Computed values

PBE+D3(BJ) gives an arsenic-for-tellurium substitution (next to 3 Sb) in monoclinic BiSbTe3 [C2/m] (1-in-18 replacement) a calculated highest occupied to lowest unoccupied eigenvalue gap of 0.000 eV.